Formula  Symmetry  Method  Shear modulus μ [GPa]  Young's modulus E [GPa]
Sc4SbTe3  P63/mmc  r2SCAN+rVV10  41  103
Ni11NbO8(BO3)4  Pmc21  r2SCAN+U  79  206